First-principles data

r2SCAN+rVV10 gives Hg$_{3}$TeSe$_{2}$ (Cc, no. 9) a ρ of 7.97 g/cm³, an energy above the convex hull of competing phases of 21 meV per atom, a cohesive energy of 1.89 eV/atom and a N(E$_{F}$) of 0.01 per eV per atom.